Computed values

| compound | space group | system | expt. | functional | remark | result |
|---|---|---|---|---|---|---|
| InAgCoSb | P2/m | - | - | DFT-PBEsol | - | near-Fermi-level density of states (DOS, window half-width ≈ 0.2 eV) 0.576 states/eV per atom |
| NbP6O12 | R-3 | +2.4% biaxial strain in the (0001) plane | - | r²SCAN+D3(BJ) | - | V/N 15.0 Å³ per atom |
| fcc Ar | Fm-3m | at 1.5 GPa | Ar (solid, Fm-3m) at ambient pressure: electron mass 0.5 m_e (from Wannier series of Xe impurity, impurity exciton spectra) | DFT (LDA) | - | CBM effective mass 0.46 m0 |
| GeSe | P6_3/mmc | -1.2% biaxial strain in the (10-10) plane | - | optB88-vdW | - | near-Fermi-level density of states (DOS, window half-width ≈ 0.2 eV) 0.171 states/eV per atom; average Fermi velocity 3.979 10⁵ m/s |
| Zn3Cd2Se5 | I-4m2 | - | - | RS-DDH | - | calculated smallest direct gap 1.886 eV |
| Ca2PtO4 | Cmmm | at 6 GPa | - | DD-PBE0 | - | calculated band gap 3.70 eV |
| Sn5Co4Fe | P4/mmm | - | - | PBEsol+DMFT | - | largest long-lived d-shell local moment in the paramagnetic state 0.846 μB; max. instantaneous d moment 1.841 μB; quasi-particle mass in units of the bare band mass 1.772 |
| Ti10TaNb | C2/m | - | - | DFT-r2SCAN | - | near-Fermi-level density of states (DOS, window half-width ≈ 0.4 eV) 1.457 states/eV per atom |
| Sn2Pd6Sc | P-62m | - | - | DFT-r2SCAN | - | compression modulus 139 GPa |
| Ni4EuSb2 | P4_2/mnm | - | - | DFT-HSE06 | - | total magnetic moment per atom 1.37 μB per atom |
| Cs2NaScCl6 | P4/mmm | P4/mmm order with 67% unlike pairs | - | DFT-HSE06 | - | calculated band gap 4.75 eV |
| LiNbPt2 | P4/mmm | - | - | PBEsol+DMFT | - | largest long-lived d-shell local moment in the paramagnetic state 0.146 μB; max. instantaneous d moment 1.720 μB; quasi-particle mass in units of the bare band mass 1.066 |
| MgPdAu6 | I4/mmm | - | - | DFT-PBEsol | without LO-TO splitting | maximum zone-center phonon frequency (no LO-TO splitting) 259 cm^-1 |
| Cr6C5 | C2/m | - | - | DFT-r2SCAN | - | near-Fermi-level density of states (DOS, window half-width ≈ 0.4 eV) 0.949 states/eV per atom; GH 135.5 GPa; E_VRH 337.2 GPa; Poisson's ratio νH in the Hill approximation 0.244; longitudinal sound speed in the polycrystalline material 8.085 km s⁻¹; polycrystalline shear wave velocity 4.703 km s⁻¹ |
| TiPt3Cu2 | Cmmm | - | - | DFT-r2SCAN | - | density ρ 15.06 g/cm3; mean NN distance 2.666 Å; a-axis lattice constant 3.935 Å; unit cell dimension b 11.79 Å; unit cell dimension c 3.611 Å; mean distance d_avg of the 12 nearest atoms from the Cu site 2.708 Å |
| Ni2ScSi3 | I4/mmm | - | - | WC | - | near-Fermi-level density of states (DOS, window half-width ≈ 0.4 eV) 0.478 states/eV per atom |
| InSbSe2 | R3m | on the lattice of InSbS2 | - | DFT-HSE06 | - | calculated band gap 0.00 eV |
| Ni9MoAs2 | P4/mmm | - | - | DFT-PBEsol | - | near-Fermi-level density of states (DOS, window half-width ≈ 0.4 eV) 1.022 states/eV per atom |
| LiNbO3-type MnTiO3 | - | -1.6% biaxial strain in the (0001) plane | - | DFT-PBEsol | - | total magnetic moment per atom 0.00 μB per atom |
| InB3N4 | Amm2 | - | - | MS1 | doubtful | CBM effective mass 0.35 m0 |
| ZrCa2S2Se2 | I4/mmm | - | - | WC | - | near-Fermi-level density of states (DOS, window half-width ≈ 0.2 eV) 0.107 states/eV per atom |
| Pd3Sb4 | C2/m | at 7.5 GPa | - | DFT-PBEsol | - | V/N 19.8 Å³ per atom |
| Gd2O3 | P6_3/mmc | - | - | DFT-r2SCAN | - | total magnetic moment per atom 2.80 μB per atom |
| Zn3Ga2Se6 | R3 | +2% biaxial strain in the (10-10) plane | - | TM | - | calculated band gap 1.40 eV |